tetragonal germanium dioxide | r²SCAN (remark: doubtful: it includes the strain energy of another functional's geometry) | formation energy per atom -1.85 eV atom⁻¹ [experiment: formation enthalpy = -138.7 kcal/mol (tetragonal, 298 K)]
AlIn$_{4}$Sb$_{5}$ [Cm] | PET-OMat-S (machine-learned potential) | formation energy per atom -0.11 eV atom⁻¹
IrTiSr$_{2}$O$_{6}$ [P4/mcc] | GGA-PBE | formation energy per atom -2.37 eV atom⁻¹
Ti$_{2}$AuLaO$_{6}$ [P4/mmm] | GGA-PBEsol (remark: doubtful: it includes the strain energy of another functional's geometry) | formation energy per atom -2.65 eV atom⁻¹
SiPdGe [P4/nmm] | r²SCAN | formation energy per atom 0.01 eV atom⁻¹
ZnSn$_{6}$S$_{7}$ [I$\bar{4}$m2] | DFT-LDA | formation energy per atom -0.28 eV atom⁻¹
Pb2HgH6 [I4/mmm] | GGA-PBEsol | formation energy per atom 0.43 eV atom⁻¹
MgP$_{2}$TiSe$_{6}$ [C2] | PBE+D3(BJ) (remark: not the ground state) | formation energy per atom -0.54 eV atom⁻¹
ZnCdSe$_{2}$ [P6$_{3}$mc] | MACE-MPA-0+D3(BJ) (machine-learned potential) | formation energy per atom -0.61 eV atom⁻¹
Bi$_{4}$Co$_{6}$Li [P$\bar{6}$m2] | GGA-PBE (remark: doubtful) | formation energy per atom 0.36 eV atom⁻¹
Cr$_{2}$GeO$_{4}$F$_{2}$ [Pnma] | vdW-DF-C09 (remark: not the ground state; doubtful: it includes the strain energy of another functional's geometry) | formation energy per atom -2.15 eV atom⁻¹
PbMgAg$_{2}$ [P6$_{3}$/mmc] | GGA-PBEsol | formation energy per atom 0.16 eV atom⁻¹
CdSnF$_{4}$ [R$\bar{3}$m] | GGA-PBEsol (remark: doubtful: it includes the strain energy of another functional's geometry) | formation energy per atom -2.16 eV atom⁻¹
ZnCd$_{4}$Se$_{5}$ [Imm2] | DFT-LDA (remark: doubtful: it includes the strain energy of another functional's geometry) | formation energy per atom -0.52 eV atom⁻¹
BaCo2Ge2O7 [Cmcm] | PBE+U | formation energy per atom -2.13 eV atom⁻¹
SnGeO2 [P4/nmm] | DFT-LDA (remark: doubtful: it includes the strain energy of another functional's geometry) | formation energy per atom -1.40 eV atom⁻¹